First-principles data

Calculations on Ti5Ru4Cu (P4/m) with r2SCAN yield a calculated VBM–CBM gap of 0.00 eV.

With HSE12s, we obtain for the (100) surface of K2NaNbO4 (I-4) (11.4 Å film) a calculated VBM–CBM gap of 4.85 eV.

With HSEsol, we obtain for CsK4H5 (110) (C2/m) (11.5 Å film) a calculated VBM–CBM gap of 3.10 eV.

Calculations on Ta3CSe3 (R-3) with rVV10 yield a calculated VBM–CBM gap of 0.00 eV.

Calculations on a (110)-oriented film of Ni3InAl2 (about 8 Å thick (on the ordered crystal's own axes), with Ga for the outermost Al) with HSE06 yield a calculated VBM–CBM gap of 0.00 eV.

Calculations on Mg2LaZn4 (I4/mmm) with optB88-vdW yield a calculated VBM–CBM gap of 0.00 eV.

With HISS, we obtain for Rh3Pt (I4/mmm) a calculated VBM–CBM gap of 0.00 eV.

Calculations on LuPb2 (100) (I4/mmm) (9.6 Å film) with vdW-DF2 yield a calculated VBM–CBM gap of 0.00 eV.